Computed values

[GLLB-SC] wurtzite cadmium selenide, external pressure of 3 GPa: mh* (harmonic average over directions) = 0.290 m₀ [experiment: CdSe (wurtzite, P63mc) at ambient pressure: hole mass 0.63 m_e (density-of-states, valence band v1)]
[optB88-vdW] Sc3AlN4 (I4/mmm), -1% biaxial strain in the (001) plane: mh* (harmonic average over directions) = 0.323 m₀